DFT results

compound  space group  theory  mean imaginary dielectric constant ε₂ due to interband transitions at wavelengths of 800 to 2500 nm
Ca$_{3}$In  P6$_{3}$/mmc, #194  DFT-r2SCAN  26
Ti$_{2}$Sn  P6$_{3}$/mmc, #194  DFT-r2SCAN  41
Y$_{2}$CoIrB$_{2}$N$_{2}$  P$\bar{4}$m2, #115  DFT-r2SCAN  22
ScPtSi3  Cmmm  DFT-r2SCAN  28
Ti$_{3}$RhC  Imma, #74  DFT-r2SCAN  28
Y$_{2}$OsB$_{6}$  Pbam, #55  DFT-r2SCAN  11
YSc$_{2}$Pd$_{4}$Al  R$\bar{3}$m, #166  DFT-r2SCAN  43
ZrZnGe  I4/mmm, #139  DFT-r2SCAN  24
LaRh3GaB  Cmcm  DFT-r2SCAN  38
Ba$_{4}$Pt$_{3}$Ge  Pmm2, #25  DFT-r2SCAN  15
LaAg$_{2}$GeSi  I4mm, #107  DFT-r2SCAN  25
Sc$_{3}$TiNb$_{3}$N$_{8}$  R$\bar{3}$m, #166  DFT-r2SCAN  9.1
Hf$_{6}$TaIn$_{5}$  Cmmm, #65  DFT-r2SCAN  41
Zr$_{2}$AgAl$_{2}$  P4/mbm, #127  DFT-r2SCAN  30
Rh$_{2}$Au$_{2}$Zn$_{3}$  R$\bar{3}$m, #166  DFT-r2SCAN  28
BaAu$_{11}$Ge  C2/m, #12  DFT-r2SCAN  53
BaY$_{4}$Zn$_{5}$  P4/mmm, #123  DFT-r2SCAN  24
SrRh$_{2}$P$_{2}$  I4/mmm, #139  DFT-r2SCAN  18
ThV$_{2}$Si$_{2}$C  P4/mmm, #123  DFT-r2SCAN  35
Hf$_{2}$ZrAu$_{6}$  C2/m, #12  DFT-r2SCAN  29
BaRuRhP$_{2}$  I$\bar{4}$m2, #119  DFT-r2SCAN  10
RuCuAl2  Cmme  DFT-r2SCAN  22
NiCuZn2  P4/mmm  DFT-r2SCAN  9.6
V$_{3}$Fe$_{4}$Al  Pmmm, #47  DFT-r2SCAN  41